Computed values

crystal	system	functional	remark	ΔE_seg for the lowest-energy segregation site, bulk NiAl substitutional reference (negative = attractive) [eV]
Cl in place of Al at the Σ = 9 (221) symmetric tilt grain boundary (tilt axis [1-10]) in CsCl-type NiAl	one solute per 0.74 nm² of boundary area	PBEsol	not checked against measurements	-1.50